Simulation summary

At the r2SCAN meta-GGA level, ZnPdIrMg (Pmmm) shows a C44 of 57.6 GPa, a C55 of 93.1 GPa and a C66 of 104 GPa.
At the r²SCAN+rVV10 level, C16H13F6N5O (P1) shows an electron effective mass m* of 2.80 m_e.